DFT results

Calculations on antipolar orthorhombic (Pbca) Hf0.5Zr0.5O2 with Sr on 3.12% of the cation sites and Ta on 6.25% of the cation sites (stress-free, one quasi-random Zr15Hf14Ta2SrO64 cell) with HSE06 on r2SCAN+rVV10 geometries (remark: not checked against measurements) yield a calculated band gap (counting any defect levels) of 5.21 eV.

Calculations on layered hexagonal (held flat) AlN with Zn on 16.7% of the cation sites and Ti on 16.7% of the cation sites (clamped to the wurtzite phase's (0001) plane at -3% biaxial strain, one quasi-random Al32Zn8Ti8N48 cell) with HSE06 on r2SCAN+rVV10 geometries (remark: this method missed its lab check) yield a calculated band gap (counting any defect levels) of 1.92 eV.

With HSE06 on r2SCAN+rVV10 geometries, we obtain for polar orthorhombic (Pca21) ZrO2 ((101) film, in-plane biaxial strain +1%, best (lowest) unconstrained path found for reversing P in 32 f.u.) a calculated band gap (at the transition state) of 5.77 eV.

With LDA, we obtain for perovskite BaZrO3 with 1 Ba vacancy and 1 O vacancy in 8 formula units (lowest arrangement found, stress-free, space group Amm2) (remark: not checked against measurements) a calculated band gap of 2.67 eV.

Calculations on HfO2 (polar orthorhombic, No. 29) doped with Sr and Nb on 3.12% and 6.25% of the cation sites respectively (unstressed, disorder represented by a single Hf29Nb2SrO64 quasirandom cell) with HSE06 on r2SCAN+rVV10 geometries (remark: not checked against measurements) yield a calculated band gap (counting any defect levels) of 4.56 eV.

With DD-PBE0 on r2SCAN+rVV10 geometries, we obtain for BaZrO3 (perovskite, 8 f.u.) with Er-for-Zr substitution (×2) and O vacancy (×1) (most stable configuration found, fully relaxed cell, orthorhombic Pmm2) (remark: not checked against measurements; 4f levels left out) a calculated band gap of 4.40 eV.

With HSE06 on r2SCAN+rVV10 geometries, we obtain for a bilayer of boron phosphide on WSSe (Se-W-S from the bottom) in AbA Ba stacking (sites lettered from the bottom, anions in capitals, strained to a common lattice) (remark: not checked against measurements) a calculated band gap of 1.40 eV.

With r2SCAN+rVV10, we obtain for polar orthorhombic (Pca21) HfO2 with Ti on 12.5% of the cation sites ((111) film, +2% epitaxial strain, one Hf28Ti4O64 SQS supercell) (remark: not checked against measurements) a calculated band gap (counting any defect levels) of 3.35 eV.